crystal, symmetry, theory, result
TlPb2Ta3O10, P4/mmm, DFT (r2SCAN), nearest neighbours (Ta–O) 1.77 Å; nearest neighbours (Pb–O) 2.64 Å; nearest neighbours (Tl–O) 3.15 Å
CdTcCl6, P-31m, r2SCAN+rVV10, "electrons per atom (filled shells, Cd 4d) 10; band centre from the valence band top (filled shells, Cd 4d) -7.23 eV; electrons per atom (filled shells, Tc 4d) 5.1; band centre from the valence band top (filled shells, Tc 4d) -2.89 eV; electrons per atom (filled shells, Cl 3p) 5.4; band centre from the valence band top (filled shells, Cl 3p) -2.15 eV"
SrB2Se4, R-3, r2SCAN+rVV10, volume 25.3 Å³ per atom
BaCrF5, C2/c, r2SCAN+U shifted to the HSE06 gap, onset of direct absorption at 1 per μm 6.86 eV; calculated onset above band gap 1.87 eV; onset of direct absorption at 10 per μm 8.58 eV; direct absorption at 589 nm 0.00 per μm; efficiency of an ideal solar cell 0.5 μm thick by direct absorption 0.0 %
Y2Rh2Cu15, R-3m, DFT (r2SCAN), states at the Fermi level 0.42 per eV per atom
PdPtAuIn, F-43m, DFT (r2SCAN), permittivity at 633 nm (ε1) -7.1; permittivity at 633 nm (ε2) 11
BaNi2F6, P-31m, r2SCAN+U, mean Bader charge (Ba) 1.77 e; mean Bader charge (Ni) 1.49 e; mean Bader charge (F) -0.79 e
Mg2Ni2Ge, Immm, DFT (r2SCAN), energy of formation -0.30 eV per atom
HfZrZn2Al, Amm2, DFT (r2SCAN), width of hyperbolic range 0.00 eV; mean interband ε2 from 800 to 2500 nm 38
Y4PS3, Cmmm, DFT (r2SCAN), shear modulus 56.7 GPa; Young's modulus 142 GPa; Poisson ratio 0.25; density 4.64 g/cm³; hydrostatic bulk modulus 94.2 GPa; universal anisotropy index 1.1
SrYAgTe3, P21/m, r2SCAN+rVV10, hole mass (along b) 0.24 m_e; hole mass (at 16° from the normal to the bc plane) 1.3 m_e; hole mass (at 16° from c) 4.4 m_e
Li2ZnGeS4, Pna21, DFT (r2SCAN), calculated least direct gap slope with log volume 0.64 eV; hydrostatic bulk modulus 45.4 GPa
C4H4N4O2Zn, P21/c, r2SCAN+rVV10, "electrons per atom (filled shells, N 2p) 3.4; band centre from the valence band top (filled shells, N 2p) -3.65 eV; electrons per atom (filled shells, H 1s) 0.7; band centre from the valence band top (filled shells, H 1s) -4.52 eV"
Ni5Zn4In, P4/mmm, DFT (r2SCAN), mean Bader basin volume (Ni) 12.4 Å³; mean Bader basin volume (Zn) 11.3 Å³; mean Bader basin volume (In) 15.9 Å³
W2O5 (tungsten(V) oxide), P2/m, r2SCAN+U, elastic constant (C11) 317 GPa; elastic constant (C12) 36.3 GPa; elastic constant (C13) 187 GPa; elastic constant (C22) 778 GPa; elastic constant (C23) 45.4 GPa; elastic constant (C33) 339 GPa
Rb2PtCl6 (rubidium chloroplatinate), Fm-3m, r2SCAN+rVV10 shifted to the HSE06 gap, onset of direct absorption at 10 per μm 4.06 eV; direct absorption at 589 nm 0.00 per μm; efficiency of an ideal solar cell 0.5 μm thick by direct absorption 1.0 %